Calculated properties

[optB88-vdW] LaRh2O6 (P-31m, trigonal): net magnetization = 0.21 μB/atom
[r²SCAN+rVV10] Y2NiF8 (C2/m, monoclinic): largest atomic spin magnetic moment = 1.757 μB
[optB88-vdW] AuCu2Sn4 (R-3m, rhombohedral) (remark: doubtful: it includes the strain energy of another functional's geometry): formation energy per atom = 0.04 eV/atom
[SevenNet-0 (machine-learned potential)] Sc2Al3Ge2 (C2/m): bulk elastic modulus = 81 GPa
[r2SCAN meta-GGA] La3Ir2PtSn3 (P-62m), (10-10) surface, 13.0 Å film: mean nearest-neighbour distance = 2.852 angstrom, separation of the film's two opposite outermost atomic planes = 11.71 angstrom, min. internuclear distance = 2.681 angstrom
[PBEsol+DMFT] YFe2Ge2 (I4/mmm, tetragonal), substitutional As impurity at the Ge site, 10% As substitution: largest paramagnetic-state d-shell local moment at long times = 0.563 μB, maximum equal-time d-shell moment = 1.818 μB
[OFR2] TaNb2Rh3 (P4/mmm, tetragonal), substitutional Hf impurity at the Ta site, 1-in-4 replacement: mean density of states in a window of roughly ±0.4 eV centred on EF = 0.834 states/eV per atom
[r2SCAN meta-GGA] Mg4Ta3TiN8 (R-3m, rhombohedral), substitutional O impurity at the N site (next to 3 Mg, 2 Ta and 1 Ti), 1-in-16 replacement: cell length a = 6.075 angstrom, unit-cell edge length c = 15.38 angstrom, mean dopant–neighbour distance over the 6 closest atoms = 2.215 angstrom, change in average atomic volume = -0.111 %
[MS1] Sc2S2BrI (Pmm2, orthorhombic), substitutional Se impurity at the Br site, 1-in-4 replacement: net spin magnetisation per cell = 1 μB, largest atomic spin magnetic moment = 0.492 μB
[r2SCAN meta-GGA] chalcopyrite silver gallium ditelluride, substitutional Nb impurity at the Ag site, 12.5% Nb substitution: cell length a = 6.335 angstrom, unit-cell edge length c = 12.31 angstrom, mean dopant–neighbour distance over the 4 closest atoms = 2.690 angstrom, change in average atomic volume = 0.751 %
[HSE06 hybrid DFT] LiVSi2O6(001) slab (C2/c, monoclinic), 9.9 Å slab: net magnetization = 0.20 μB/atom
[DFT (PBEsol)] RbPbTlBr6 (P312, trigonal): elastic modulus C33 = 8.30 GPa, elastic modulus C44 = 4.58 GPa, νH = 0.359, longitudinal sound velocity vl (polycrystalline) = 1.784 km s⁻¹, vt (polycrystal) = 0.838 km s⁻¹, Debye temperature from elastic constants = 82.51 K